Relaxed structures from a DFT study of these cases:
- TiI4 adsorbed on a full inhibitor layer of aniline (bound by aniline → C6H6N* + ½ H2; 4.5 per nm²) on bare TiN(100)
- the reaction TiI4 → TiI3* + I* at a full inhibitor layer of aniline (bound by aniline → C6H6N* + ½ H2; 4.5 per nm²) on bare TiN(100)
- the reaction [C6H6N]* + TiI4 → I* + [C6H6N]TiI3* at a full inhibitor layer of aniline (bound by aniline → C6H6N* + ½ H2; 4.5 per nm²) on bare TiN(100)
- TiI4 adsorbed on a full inhibitor layer of aniline (bound by aniline → C6H6N* + ½ H2; 4.5 per nm²), less one molecule per cell, on bare TiN(100)
- the reaction TiI4 → TiI3* + I* at a full inhibitor layer of aniline (bound by aniline → C6H6N* + ½ H2; 4.5 per nm²), less one molecule per cell, on bare TiN(100)
- the reaction [C6H6N]* + TiI4 → I* + [C6H6N]TiI3* at a full inhibitor layer of aniline (bound by aniline → C6H6N* + ½ H2; 4.5 per nm²), less one molecule per cell, on bare TiN(100)

They can include metastable forms and reference structures, such as a clean host or a free molecule. Learned potentials proposed many of the starting structures, and made any amorphous part.

A slab (C48H48I4N88Ti81), relaxed in r2SCAN+rVV10 with the first 80 atoms held:
269
Lattice="13.3585 0 0 0 13.3585 0 0 0 32.5" pbc="T T F"
N 0 0 6
N 6.679 0 6
Ti 4.676 0.668 6
Ti 11.355 0.668 6
N 2.672 1.336 6
N 9.351 1.336 6
Ti 0.668 2.004 6
Ti 7.347 2.004 6
N 5.343 2.672 6
N 12.023 2.672 6
Ti 3.34 3.34 6
Ti 10.019 3.34 6
N 1.336 4.008 6
N 8.015 4.008 6
Ti 6.011 4.676 6
Ti 12.691 4.676 6
N 4.008 5.343 6
N 10.687 5.343 6
Ti 2.004 6.011 6
Ti 8.683 6.011 6
N 0 6.679 6
N 6.679 6.679 6
Ti 4.676 7.347 6
Ti 11.355 7.347 6
N 2.672 8.015 6
N 9.351 8.015 6
Ti 0.668 8.683 6
Ti 7.347 8.683 6
N 5.343 9.351 6
N 12.023 9.351 6
Ti 3.34 10.019 6
Ti 10.019 10.019 6
N 1.336 10.687 6
N 8.015 10.687 6
Ti 6.011 11.355 6
Ti 12.691 11.355 6
N 4.008 12.023 6
N 10.687 12.023 6
Ti 2.004 12.691 6
Ti 8.683 12.691 6
Ti 0 0 8.112
Ti 6.679 0 8.112
N 4.676 0.668 8.112
N 11.355 0.668 8.112
Ti 2.672 1.336 8.112
Ti 9.351 1.336 8.112
N 0.668 2.004 8.112
N 7.347 2.004 8.112
Ti 5.343 2.672 8.112
Ti 12.023 2.672 8.112
N 3.34 3.34 8.112
N 10.019 3.34 8.112
Ti 1.336 4.008 8.112
Ti 8.015 4.008 8.112
N 6.011 4.676 8.112
N 12.691 4.676 8.112
Ti 4.008 5.343 8.112
Ti 10.687 5.343 8.112
N 2.004 6.011 8.112
N 8.683 6.011 8.112
Ti 0 6.679 8.112
Ti 6.679 6.679 8.112
N 4.676 7.347 8.112
N 11.355 7.347 8.112
Ti 2.672 8.015 8.112
Ti 9.351 8.015 8.112
N 0.668 8.683 8.112
N 7.347 8.683 8.112
Ti 5.343 9.351 8.112
Ti 12.023 9.351 8.112
N 3.34 10.019 8.112
N 10.019 10.019 8.112
Ti 1.336 10.687 8.112
Ti 8.015 10.687 8.112
N 6.011 11.355 8.112
N 12.691 11.355 8.112
Ti 4.008 12.023 8.112
Ti 10.687 12.023 8.112
N 2.004 12.691 8.112
N 8.683 12.691 8.112
Ti 4.699 0.651 10.223
Ti 11.379 0.65 10.222
N 2.678 1.329 10.239
N 9.357 1.329 10.238
Ti 0.67 2.003 10.231
Ti 7.349 2.003 10.23
N 5.338 2.679 10.242
N 12.017 2.678 10.243
Ti 3.311 3.355 10.223
Ti 9.99 3.356 10.223
Ti 6.056 4.687 10.231
Ti 12.735 4.687 10.23
N 4.008 5.343 10.249
Ti 1.961 6.003 10.221
Ti 8.64 6.003 10.223
Ti 4.7 7.33 10.221
Ti 11.378 7.329 10.222
N 2.678 8.008 10.237
N 9.357 8.008 10.238
Ti 0.67 8.683 10.228
Ti 7.349 8.682 10.231
N 5.338 9.358 10.242
N 12.017 9.357 10.242
Ti 3.312 10.035 10.222
Ti 9.99 10.034 10.222
Ti 6.056 11.367 10.23
Ti 12.735 11.367 10.23
N 4.007 12.023 10.249
N 10.686 12.022 10.249
Ti 1.961 12.684 10.222
Ti 8.64 12.682 10.222
N 6.677 0.007 10.258
N 13.356 0.007 10.258
N 1.338 4.001 10.254
N 8.017 4.001 10.255
N 10.687 5.343 10.25
N 6.677 6.686 10.259
N 13.356 6.686 10.257
N 1.338 10.681 10.253
N 8.017 10.68 10.255
Ti 2.661 1.341 12.228
Ti 9.343 1.341 12.225
Ti 5.35 2.663 12.224
Ti 12.03 2.663 12.225
Ti 4.001 5.345 12.239
Ti 10.681 5.346 12.242
Ti 2.664 8.021 12.224
Ti 9.343 8.021 12.225
Ti 5.351 9.342 12.224
Ti 12.031 9.342 12.223
Ti 4.002 12.025 12.239
Ti 10.68 12.024 12.239
N 4.645 0.669 12.328
N 11.324 0.668 12.327
N 0.67 2.005 12.334
N 7.35 2.005 12.331
N 3.36 3.332 12.335
N 10.04 3.331 12.338
N 6.005 4.679 12.342
N 12.685 4.679 12.339
N 2.017 6.016 12.324
N 8.694 6.015 12.328
N 4.646 7.348 12.326
N 11.325 7.347 12.326
N 0.673 8.687 12.327
N 7.349 8.684 12.333
N 3.362 10.011 12.333
N 10.04 10.01 12.335
N 6.005 11.359 12.341
N 12.685 11.358 12.338
N 2.015 12.696 12.325
N 8.694 12.695 12.326
Ti 1.369 4.003 12.544
Ti 8.048 4 12.545
Ti 6.649 6.669 12.532
Ti 13.334 6.671 12.52
Ti 1.371 10.682 12.539
Ti 8.048 10.681 12.541
Ti 13.328 13.35 12.53
Ti 6.651 13.351 12.528
H 9.537 1.741 14.442
H 2.899 1.781 14.42
H 2.868 8.433 14.427
H 9.497 8.411 14.43
N 6.587 0.176 14.491
N 13.251 0.158 14.494
N 1.428 4.035 14.502
N 8.105 4.027 14.504
N 6.572 6.841 14.495
N 13.275 6.865 14.477
N 1.441 10.72 14.495
N 8.111 10.721 14.499
H 5.14 4.571 14.61
H 11.862 4.589 14.608
H 11.824 11.243 14.57
H 5.161 11.264 14.609
H 0.452 0.957 14.792
H 7.146 0.98 14.776
H 1.035 4.916 14.833
H 7.711 4.911 14.825
H 7.134 7.641 14.783
H 0.481 7.665 14.761
H 1.055 11.606 14.818
H 7.737 11.613 14.821
C 2.475 2.024 15.393
C 9.154 2.027 15.421
C 2.473 8.709 15.404
C 9.113 8.696 15.408
C 5.195 5.121 15.546
C 11.884 5.161 15.531
C 5.219 11.811 15.546
C 11.885 11.771 15.517
C 1.754 3.224 15.559
C 8.446 3.236 15.57
C 5.924 6.325 15.597
C 12.607 6.37 15.575
C 1.773 9.921 15.558
C 8.431 9.918 15.562
C 5.947 13.016 15.596
C 12.611 12.976 15.589
H 3.332 0.28 16.29
H 10.019 0.301 16.345
H 9.934 6.944 16.32
H 3.312 6.967 16.32
C 2.786 1.199 16.465
C 9.484 1.229 16.507
C 2.785 7.898 16.485
C 9.42 7.882 16.488
H 4.139 3.618 16.641
H 10.814 3.677 16.638
H 10.852 10.234 16.585
H 4.173 10.303 16.643
C 4.653 4.568 16.699
C 11.316 4.634 16.683
C 11.359 11.186 16.661
C 4.684 11.255 16.7
C 6.063 0.3 16.845
C 6.033 6.971 16.845
C 12.688 7.044 16.809
C 12.73 0.233 16.851
H 6.597 1.243 16.901
H 13.257 1.177 16.927
C 1.396 3.574 16.88
C 8.114 3.619 16.889
H 6.564 7.914 16.901
H 13.221 7.987 16.856
C 1.434 10.298 16.877
C 8.104 10.3 16.882
H 7.587 4.555 17.044
H 0.914 11.237 17.035
H 7.598 11.247 17.042
H 0.862 4.503 17.051
C 2.414 1.561 17.754
C 9.147 1.629 17.794
C 2.436 8.288 17.772
C 9.083 8.277 17.777
C 1.727 2.758 17.948
C 4.792 5.206 17.927
C 11.414 5.308 17.895
C 12.101 6.519 17.945
C 11.511 11.792 17.903
C 4.828 11.891 17.929
C 8.468 2.834 17.972
C 5.481 6.415 17.986
C 1.767 9.497 17.956
C 8.431 9.496 17.96
C 12.196 13.002 17.984
C 5.515 13.101 17.987
H 2.657 0.917 18.59
H 9.414 1.011 18.642
H 9.327 7.643 18.62
H 2.685 7.657 18.615
H 4.368 4.762 18.82
H 10.958 4.892 18.784
H 11.105 11.322 18.79
H 4.409 11.446 18.823
H 12.32 0.138 18.94
H 5.627 0.263 18.932
H 1.436 3.061 18.948
H 5.589 6.936 18.931
H 12.176 7.063 18.88
H 8.208 3.167 18.971
H 1.491 9.818 18.954
H 8.168 9.826 18.959
I 1.358 5.688 20.808
I 11.948 2.559 20.861
I 10.693 6.452 21.744
Ti 12.622 4.771 21.974
I 13.119 4.376 24.444

A slab (C48H48I4N88Ti81), relaxed in r2SCAN+rVV10 with the first 80 atoms held:
269
Lattice="13.3585 0 0 0 13.3585 0 0 0 32.5" pbc="T T F"
N 0 0 6
N 6.679 0 6
Ti 4.676 0.668 6
Ti 11.355 0.668 6
N 2.672 1.336 6
N 9.351 1.336 6
Ti 0.668 2.004 6
Ti 7.347 2.004 6
N 5.343 2.672 6
N 12.023 2.672 6
Ti 3.34 3.34 6
Ti 10.019 3.34 6
N 1.336 4.008 6
N 8.015 4.008 6
Ti 6.011 4.676 6
Ti 12.691 4.676 6
N 4.008 5.343 6
N 10.687 5.343 6
Ti 2.004 6.011 6
Ti 8.683 6.011 6
N 0 6.679 6
N 6.679 6.679 6
Ti 4.676 7.347 6
Ti 11.355 7.347 6
N 2.672 8.015 6
N 9.351 8.015 6
Ti 0.668 8.683 6
Ti 7.347 8.683 6
N 5.343 9.351 6
N 12.023 9.351 6
Ti 3.34 10.019 6
Ti 10.019 10.019 6
N 1.336 10.687 6
N 8.015 10.687 6
Ti 6.011 11.355 6
Ti 12.691 11.355 6
N 4.008 12.023 6
N 10.687 12.023 6
Ti 2.004 12.691 6
Ti 8.683 12.691 6
Ti 0 0 8.112
Ti 6.679 0 8.112
N 4.676 0.668 8.112
N 11.355 0.668 8.112
Ti 2.672 1.336 8.112
Ti 9.351 1.336 8.112
N 0.668 2.004 8.112
N 7.347 2.004 8.112
Ti 5.343 2.672 8.112
Ti 12.023 2.672 8.112
N 3.34 3.34 8.112
N 10.019 3.34 8.112
Ti 1.336 4.008 8.112
Ti 8.015 4.008 8.112
N 6.011 4.676 8.112
N 12.691 4.676 8.112
Ti 4.008 5.343 8.112
Ti 10.687 5.343 8.112
N 2.004 6.011 8.112
N 8.683 6.011 8.112
Ti 0 6.679 8.112
Ti 6.679 6.679 8.112
N 4.676 7.347 8.112
N 11.355 7.347 8.112
Ti 2.672 8.015 8.112
Ti 9.351 8.015 8.112
N 0.668 8.683 8.112
N 7.347 8.683 8.112
Ti 5.343 9.351 8.112
Ti 12.023 9.351 8.112
N 3.34 10.019 8.112
N 10.019 10.019 8.112
Ti 1.336 10.687 8.112
Ti 8.015 10.687 8.112
N 6.011 11.355 8.112
N 12.691 11.355 8.112
Ti 4.008 12.023 8.112
Ti 10.687 12.023 8.112
N 2.004 12.691 8.112
N 8.683 12.691 8.112
Ti 4.699 0.652 10.224
Ti 11.38 0.651 10.223
N 2.678 1.33 10.24
N 9.357 1.33 10.239
Ti 0.67 2.003 10.233
Ti 7.349 2.003 10.232
N 5.338 2.678 10.243
N 12.017 2.678 10.243
Ti 3.31 3.354 10.225
Ti 9.989 3.356 10.225
Ti 6.057 4.687 10.231
Ti 12.735 4.686 10.23
Ti 1.961 6.004 10.222
Ti 8.64 6.004 10.224
Ti 4.701 7.33 10.222
Ti 11.379 7.33 10.223
N 2.679 8.009 10.238
N 9.357 8.008 10.239
Ti 0.671 8.683 10.23
Ti 7.35 8.682 10.233
N 5.338 9.358 10.243
N 12.017 9.357 10.242
Ti 3.311 10.035 10.223
Ti 9.99 10.034 10.224
Ti 6.056 11.366 10.23
Ti 12.736 11.366 10.23
Ti 1.961 12.685 10.223
Ti 8.64 12.683 10.222
N 6.677 0.006 10.259
N 13.356 0.006 10.259
N 1.338 4.001 10.256
N 8.017 4.002 10.256
N 4.008 5.343 10.251
N 10.687 5.343 10.252
N 6.678 6.685 10.26
N 13.357 6.685 10.257
N 1.339 10.681 10.254
N 8.017 10.681 10.255
N 4.007 12.023 10.251
N 10.687 12.022 10.25
Ti 2.661 1.342 12.229
Ti 9.343 1.341 12.226
Ti 5.353 2.663 12.225
Ti 12.032 2.663 12.226
Ti 4.002 5.346 12.24
Ti 10.682 5.346 12.243
Ti 2.664 8.022 12.225
Ti 9.342 8.021 12.227
Ti 5.353 9.342 12.225
Ti 12.033 9.341 12.224
Ti 4.002 12.026 12.24
Ti 10.681 12.024 12.24
N 4.646 0.67 12.327
N 11.324 0.669 12.326
N 0.67 2.005 12.332
N 7.35 2.005 12.329
N 3.361 3.333 12.335
N 10.04 3.332 12.337
N 6.006 4.679 12.34
N 12.685 4.679 12.339
N 2.017 6.015 12.324
N 8.695 6.015 12.327
N 4.646 7.349 12.326
N 11.325 7.348 12.326
N 0.673 8.686 12.325
N 7.35 8.685 12.332
N 3.362 10.011 12.334
N 10.041 10.01 12.334
N 6.005 11.359 12.339
N 12.686 11.358 12.336
N 2.015 12.695 12.325
N 8.695 12.695 12.324
Ti 1.369 4.003 12.545
Ti 8.049 4.001 12.545
Ti 6.649 6.667 12.529
Ti 13.333 6.668 12.518
Ti 1.37 10.682 12.539
Ti 8.048 10.683 12.539
Ti 6.65 13.348 12.524
Ti 13.327 13.347 12.527
H 9.559 1.748 14.437
H 2.906 1.777 14.417
H 2.873 8.429 14.426
H 9.516 8.42 14.426
N 6.587 0.172 14.487
N 13.251 0.157 14.49
N 1.424 4.027 14.503
N 8.103 4.021 14.503
N 6.573 6.839 14.491
N 13.275 6.858 14.473
N 1.434 10.712 14.495
N 8.111 10.72 14.496
H 5.116 4.582 14.601
H 11.839 4.591 14.616
H 5.137 11.269 14.602
H 11.799 11.254 14.569
H 0.457 0.952 14.787
H 7.149 0.972 14.773
H 1.023 4.903 14.836
H 7.7 4.898 14.829
H 7.14 7.635 14.781
H 0.484 7.656 14.755
H 1.04 11.593 14.821
H 7.729 11.608 14.82
C 2.481 2.018 15.391
C 9.164 2.023 15.415
C 2.476 8.704 15.402
C 9.123 8.698 15.403
C 5.186 5.124 15.541
C 11.876 5.165 15.538
C 5.21 11.811 15.541
C 11.877 11.777 15.518
C 1.756 3.216 15.559
C 8.447 3.226 15.568
C 5.928 6.32 15.594
C 12.61 6.367 15.575
C 1.771 9.913 15.558
C 8.434 9.917 15.559
C 5.949 13.009 15.592
C 12.616 12.975 15.588
H 3.352 0.28 16.286
H 10.036 0.297 16.334
H 3.327 6.967 16.319
H 9.956 6.952 16.314
C 2.802 1.196 16.462
C 9.496 1.222 16.499
C 2.796 7.896 16.484
C 9.435 7.886 16.484
H 4.125 3.624 16.635
H 10.84 10.245 16.59
H 4.157 10.308 16.638
H 10.798 3.694 16.657
C 4.649 4.569 16.695
C 11.311 4.646 16.696
C 11.357 11.192 16.665
C 4.678 11.254 16.696
C 6.079 0.286 16.843
C 6.053 6.956 16.845
C 12.706 7.042 16.807
H 13.251 7.978 16.848
C 12.752 0.225 16.851
H 6.622 1.222 16.9
H 13.29 1.163 16.926
C 1.398 3.562 16.881
C 8.106 3.6 16.887
H 6.595 7.893 16.904
C 1.429 10.286 16.876
C 8.101 10.294 16.879
H 7.573 4.532 17.044
H 0.903 11.222 17.033
H 7.591 11.238 17.039
H 0.86 4.489 17.052
C 2.433 1.557 17.753
C 9.15 1.612 17.787
C 2.45 8.286 17.772
C 9.094 8.276 17.773
C 1.74 2.751 17.949
C 4.803 5.197 17.926
C 11.421 5.323 17.906
C 12.122 6.526 17.949
C 11.527 11.791 17.908
C 4.834 11.883 17.927
C 8.463 2.812 17.968
C 5.505 6.399 17.988
C 1.771 9.49 17.955
C 8.434 9.491 17.957
C 12.225 12.994 17.988
C 5.534 13.087 17.987
H 2.686 0.917 18.589
H 9.417 0.99 18.633
H 9.344 7.644 18.616
H 2.708 7.659 18.615
H 4.384 4.75 18.82
H 10.967 4.914 18.799
H 11.128 11.32 18.798
H 4.418 11.437 18.821
H 12.367 0.123 18.945
H 5.659 0.242 18.934
H 5.629 6.912 18.936
H 12.212 7.071 18.883
H 1.452 3.053 18.951
H 8.196 3.139 18.967
H 1.496 9.811 18.954
H 8.168 9.819 18.956
I 11.977 2.582 20.803
I 1.455 5.657 20.777
I 10.82 6.48 21.792
Ti 12.716 4.756 21.947
I 13.253 4.287 24.393

A slab (C48H48I4N88Ti81), relaxed in r2SCAN+rVV10 with the first 80 atoms held:
269
Lattice="13.3585 0 0 0 13.3585 0 0 0 32.5" pbc="T T F"
N 0 0 6
N 6.679 0 6
Ti 4.676 0.668 6
Ti 11.355 0.668 6
N 2.672 1.336 6
N 9.351 1.336 6
Ti 0.668 2.004 6
Ti 7.347 2.004 6
N 5.343 2.672 6
N 12.023 2.672 6
Ti 3.34 3.34 6
Ti 10.019 3.34 6
N 1.336 4.008 6
N 8.015 4.008 6
Ti 6.011 4.676 6
Ti 12.691 4.676 6
N 4.008 5.343 6
N 10.687 5.343 6
Ti 2.004 6.011 6
Ti 8.683 6.011 6
N 0 6.679 6
N 6.679 6.679 6
Ti 4.676 7.347 6
Ti 11.355 7.347 6
N 2.672 8.015 6
N 9.351 8.015 6
Ti 0.668 8.683 6
Ti 7.347 8.683 6
N 5.343 9.351 6
N 12.023 9.351 6
Ti 3.34 10.019 6
Ti 10.019 10.019 6
N 1.336 10.687 6
N 8.015 10.687 6
Ti 6.011 11.355 6
Ti 12.691 11.355 6
N 4.008 12.023 6
N 10.687 12.023 6
Ti 2.004 12.691 6
Ti 8.683 12.691 6
Ti 0 0 8.112
Ti 6.679 0 8.112
N 4.676 0.668 8.112
N 11.355 0.668 8.112
Ti 2.672 1.336 8.112
Ti 9.351 1.336 8.112
N 0.668 2.004 8.112
N 7.347 2.004 8.112
Ti 5.343 2.672 8.112
Ti 12.023 2.672 8.112
N 3.34 3.34 8.112
N 10.019 3.34 8.112
Ti 1.336 4.008 8.112
Ti 8.015 4.008 8.112
N 6.011 4.676 8.112
N 12.691 4.676 8.112
Ti 4.008 5.343 8.112
Ti 10.687 5.343 8.112
N 2.004 6.011 8.112
N 8.683 6.011 8.112
Ti 0 6.679 8.112
Ti 6.679 6.679 8.112
N 4.676 7.347 8.112
N 11.355 7.347 8.112
Ti 2.672 8.015 8.112
Ti 9.351 8.015 8.112
N 0.668 8.683 8.112
N 7.347 8.683 8.112
Ti 5.343 9.351 8.112
Ti 12.023 9.351 8.112
N 3.34 10.019 8.112
N 10.019 10.019 8.112
Ti 1.336 10.687 8.112
Ti 8.015 10.687 8.112
N 6.011 11.355 8.112
N 12.691 11.355 8.112
Ti 4.008 12.023 8.112
Ti 10.687 12.023 8.112
N 2.004 12.691 8.112
N 8.683 12.691 8.112
Ti 4.714 0.673 10.228
Ti 11.378 0.653 10.214
N 2.681 1.329 10.242
N 9.348 1.332 10.236
Ti 0.671 2.011 10.228
Ti 7.326 2.01 10.244
N 12.016 2.679 10.236
Ti 3.333 3.35 10.228
Ti 9.986 3.353 10.217
Ti 6.046 4.661 10.243
Ti 12.733 4.689 10.23
N 10.685 5.344 10.245
Ti 1.958 5.997 10.227
Ti 8.635 6.005 10.227
Ti 4.701 7.328 10.235
Ti 11.387 7.328 10.216
N 2.679 8.004 10.245
N 9.359 8.007 10.23
Ti 0.675 8.682 10.239
Ti 7.351 8.692 10.222
N 5.338 9.355 10.241
N 12.021 9.356 10.239
Ti 3.312 10.027 10.22
Ti 9.994 10.032 10.212
N 8.021 10.684 10.248
Ti 6.053 11.363 10.223
Ti 12.738 11.367 10.226
N 4.009 12.027 10.249
N 10.687 12.023 10.245
Ti 1.962 12.681 10.218
Ti 8.637 12.688 10.216
N 6.677 0.005 10.26
N 13.356 0.009 10.254
N 5.338 2.676 10.269
N 1.34 4.001 10.255
N 8.014 4.002 10.262
N 4.007 5.343 10.252
N 0.001 6.686 10.263
N 6.674 6.681 10.263
N 1.34 10.679 10.255
Ti 2.671 1.341 12.224
Ti 9.335 1.342 12.225
Ti 12.024 2.667 12.214
Ti 3.997 5.342 12.242
Ti 10.678 5.351 12.235
Ti 2.676 8.023 12.232
Ti 9.35 8.018 12.211
Ti 5.356 9.344 12.225
Ti 12.03 9.344 12.219
Ti 3.996 12.016 12.232
Ti 10.681 12.026 12.231
N 4.655 0.645 12.318
N 11.314 0.672 12.304
N 0.668 2.007 12.327
N 7.358 1.995 12.346
N 3.331 3.334 12.292
N 10.043 3.332 12.313
N 6.011 4.697 12.347
N 12.683 4.679 12.341
N 2.012 6.008 12.346
N 8.694 6.029 12.337
N 11.326 7.35 12.316
N 7.362 8.694 12.306
N 3.36 10.006 12.341
N 10.051 10.007 12.316
N 6.008 11.344 12.325
N 12.678 11.362 12.328
N 2.013 12.702 12.315
N 8.699 12.692 12.314
Ti 5.357 2.668 12.428
N 4.651 7.347 12.354
N 0.669 8.69 12.354
Ti 8.066 4.027 12.539
Ti 6.649 6.684 12.461
Ti 13.327 6.662 12.54
Ti 1.367 10.694 12.53
Ti 8.069 10.663 12.513
Ti 6.657 13.3 12.55
Ti 13.319 13.356 12.498
Ti 1.357 3.988 12.573
H 9.702 1.816 14.31
H 9.572 8.365 14.428
N 13.159 0.214 14.452
H 2.383 1.47 14.527
N 1.386 3.967 14.538
N 8.279 4.11 14.491
N 13.19 6.823 14.511
N 6.67 7.075 14.522
N 8.214 10.701 14.463
N 1.446 10.912 14.48
N 6.626 13.244 14.511
H 11.89 4.474 14.608
H 2.286 8.38 14.636
H 5.134 11.008 14.553
H 11.979 11.178 14.62
H 0.237 1.094 14.72
H 7.377 7.783 14.71
H 1.179 11.871 14.702
H 7.137 0.715 14.819
H 1.068 4.887 14.845
H 4.732 5.322 14.765
H 0.288 7.687 14.801
H 7.826 11.6 14.756
H 7.877 4.971 14.861
I 5.19 2.699 15.103
C 9.239 2.011 15.276
C 9.271 8.726 15.41
C 2.116 1.852 15.508
C 8.588 3.242 15.5
C 8.615 9.966 15.54
C 5.239 11.5 15.515
C 11.962 11.753 15.54
C 1.592 3.149 15.628
C 11.924 5.01 15.552
C 12.576 6.256 15.611
C 5.936 6.885 15.629
C 2.079 8.858 15.592
C 1.647 10.193 15.623
C 5.988 12.687 15.604
C 12.547 13.031 15.56
C 4.908 5.906 15.659
H 9.96 0.162 16.08
C 9.478 1.107 16.301
H 10.091 6.999 16.369
H 2.834 0.076 16.461
C 9.618 7.962 16.513
C 2.381 1.052 16.607
H 10.982 3.426 16.635
H 4.176 9.967 16.557
C 11.43 4.408 16.701
H 2.504 7.086 16.673
H 11.104 10.164 16.679
C 4.713 10.901 16.651
C 11.492 11.173 16.708
C 12.561 0.371 16.784
H 12.966 1.376 16.812
C 8.254 3.54 16.837
H 3.507 4.796 16.804
C 4.238 5.596 16.804
C 6.15 7.633 16.825
C 2.237 8.128 16.755
H 6.872 8.437 16.818
C 1.316 3.596 16.939
C 12.632 6.899 16.866
H 13.071 7.887 16.93
C 8.364 10.419 16.855
C 1.421 10.766 16.893
C 6.13 13.269 16.881
H 6.692 0.829 16.978
H 7.78 4.494 17.05
H 7.868 11.373 16.991
H 1.089 11.796 16.951
H 0.9 4.589 17.077
C 9.123 1.421 17.606
C 9.374 8.438 17.796
C 2.113 1.518 17.886
C 8.529 2.655 17.863
C 11.535 5.036 17.938
C 4.879 11.478 17.905
C 11.553 11.856 17.918
C 12.082 13.143 17.942
C 1.574 2.795 18.039
C 4.464 6.329 18
C 12.133 6.292 18.005
C 5.399 7.403 17.955
C 2.016 8.707 17.999
C 8.746 9.671 17.954
C 5.583 12.675 18.005
C 1.607 10.037 18.052
H 9.312 0.717 18.406
H 2.323 0.898 18.749
H 3.653 6.354 18.736
H 9.67 7.852 18.654
H 11.151 4.553 18.828
H 5.495 8.089 18.796
H 4.459 11.004 18.783
H 11.192 11.386 18.825
H 12.121 0.344 18.871
H 8.267 2.927 18.878
H 2.128 8.128 18.908
H 8.543 10.054 18.948
H 1.355 3.177 19.031
H 12.203 6.814 18.954
H 1.419 10.512 19.008
H 5.721 13.149 18.971
I 5.091 3.029 19.474
Ti 5.592 5.524 19.694
I 8.12 5.78 20.148
I 4.333 6.534 21.711
